Computed values

harmonic transition-state theory on rev-vdW-DF2 gives SiH₃N(CH₃)₂(a) → SiH₂N(CH₃)₂(a) + H(a) on the Mo(110) facet (remark: this method missed its lab check on barriers; it probably has a faster way to split) a log10 k_f(200 °C) in s⁻¹ of 12.9, a log10 k_f(300 °C) in s⁻¹ of 12.9, a log10 k_f(400 °C) in s⁻¹ of 13.0, a log₁₀(k_−1/s⁻¹), reverse step, per site with θ = 1 for each reacting adsorbate, T = 300 °C of 9.8 and a log10 of the reactive uptake coefficient per gas-surface collision at T = 300 °C of 0.0.
harmonic transition-state theory on rev-vdW-DF2 predicts that the reaction cyclo[C(CH2CH3)CH2CHCHCHCH]* → PhEt* + H* on Ru(0001) (PhEt: ethylbenzene) (remark: this method missed its lab check on barriers) has a log10 k_f(200 °C) in s⁻¹ of 9.7, a log10 k_f(300 °C) in s⁻¹ of 10.5, a log10 k_f(400 °C) in s⁻¹ of 11.0 and a log₁₀(k_−1/s⁻¹), reverse step, per site with θ = 1 for each reacting adsorbate, T = 300 °C of 3.0.